Computed values

Compound	System	Method	Remark	Result
gaseous SiCpH3	name: (cyclopentadienyl)silane	ωB97M-V//ωB97X-D3(BJ)	-	cation relaxation energy (E_relaxed − E_neutral geometry) -0.31 eV
gaseous Fe(NO)2	name: dinitrosyliron	ωB97M-V//ωB97X-D3(BJ)	spin-contaminated; not a one-electron transition, so may not be a spectrum's first strong band	cation relaxation energy (E_relaxed − E_neutral geometry) -1.48 eV
gaseous ZrCpMe2	name: (cyclopentadienyl)dimethylzirconium	ωB97M-V//ωB97X-D3(BJ)	-	cation relaxation energy (E_relaxed − E_neutral geometry) -0.30 eV
gaseous Ta(NtBu)Br3	name: tribromo(tert-butylimido)tantalum	ωB97M-V//ωB97X-D3(BJ)	-	cation relaxation energy (E_relaxed − E_neutral geometry) -0.44 eV; E(anion//anion) − E(anion//neutral) -0.41 eV
gaseous LaOCl	name: chlorooxolanthanum	ωB97M-V//ωB97X-D3(BJ)	-	cation relaxation energy (E_relaxed − E_neutral geometry) -0.24 eV; E(anion//anion) − E(anion//neutral) 0.00 eV
gaseous RuH(CO)4	name: tetracarbonylhydridoruthenium	ωB97M-V//ωB97X-D3(BJ)	-	cation relaxation energy (E_relaxed − E_neutral geometry) -0.97 eV; E(anion//anion) − E(anion//neutral) -0.55 eV
gaseous Mo(NtBu)2(NMe2)	name: bis(tert-butylimido)(dimethylamido)molybdenum	ωB97M-V//ωB97X-D3(BJ)	-	cation relaxation energy (E_relaxed − E_neutral geometry) -0.49 eV; E(anion//anion) − E(anion//neutral) -0.16 eV
gaseous Co(MeCp)(CO)2	name: dicarbonyl(methylcyclopentadienyl)cobalt	ωB97M-V//ωB97X-D3(BJ)	-	cation relaxation energy (E_relaxed − E_neutral geometry) -0.51 eV